DFT-PBEsol predicts that the cobalt nickel silicide Co2Ni3Si10 (space group R-3m) (biaxially strained by -0.8% in the (0001) plane) has a lattice strain perpendicular to the (0001) planes of 0.527 %.
DFT-PBEsol gives As2 Hg1 O6 (space group P-31m) (biaxially strained by +2.25% in the (0001) plane) a lattice strain perpendicular to the (0001) planes of -2.163 %.
PBE+D3(BJ) gives the tungsten hafnium sulfide W3HfS8 (space group P-6m2) (biaxially strained by -1% in the (0001) plane) a lattice strain perpendicular to the (0001) planes of 0.286 %.
DFT-PBE gives Fe3GeS4O (space group P-6m2) (-1.2% biaxial strain in the (0001) plane) a lattice strain perpendicular to the (0001) planes of 1.493 %.
DFT-PBE predicts that the iron tin germanide Fe3SnGe (space group R3m) (biaxially strained by -0.75% in the (0001) plane) has a lattice strain perpendicular to the (0001) planes of 0.446 %.
DFT-PBE gives the tungsten molybdenum nitride WMoN2 (space group P-3m1) (biaxially strained by +0.8% in the (0001) plane) a lattice strain perpendicular to the (0001) planes of -0.512 %.
DFT-PBE predicts that C1 Hf5 N4 (space group R-3m) (biaxially strained by -2.4% in the (0001) plane) has a lattice strain perpendicular to the (0001) planes of 1.918 %.
r²SCAN+D3(BJ) gives 2H-niobium(IV) selenide (biaxially strained by +1% in the (0001) plane) a lattice strain perpendicular to the (0001) planes of -0.563 %.
PBE+D3(BJ) gives the titanium molybdenum sulfide TiMoS4 (space group P-6m2) (biaxially strained by -1.5% in the (0001) plane) a lattice strain perpendicular to the (0001) planes of 0.487 %.
DFT-PBE gives Ga8 N5 P3 (space group P3m1) (biaxially strained by +3% in the (0001) plane) a lattice strain perpendicular to the (0001) planes of -1.588 %.
DFT (r2SCAN) predicts that Hf2ZrCN (space group R3m) (-1.5% biaxial strain in the (0001) plane) has a lattice strain perpendicular to the (0001) planes of 0.779 %.
DFT (LDA) gives Pb4 Se1 Te3 (space group R-3m) (biaxially strained by +2.4% in the (0001) plane) a lattice strain perpendicular to the (0001) planes of -2.689 %.
DFT-PBEsol gives the zirconium molybdenum nitride Zr2MoN3 (space group P-3m1) (biaxially strained by +2% in the (0001) plane) a lattice strain perpendicular to the (0001) planes of -2.275 %.
DFT-PBE predicts that Al2 As1 Sb1 (space group R3m) (biaxially strained by -0.8% in the (0001) plane) has a lattice strain perpendicular to the (0001) planes of 0.401 %.
DFT-PBE gives the scandium indium nitride ScInN2 (space group P3m1) (biaxially strained by +1.2% in the (0001) plane) a lattice strain perpendicular to the (0001) planes of -1.467 %.
r²SCAN+D3(BJ) predicts that Ga2 In2 Se3 Te1 (space group P3m1) (biaxially strained by -0.8% in the (0001) plane) has a lattice strain perpendicular to the (0001) planes of 0.422 %.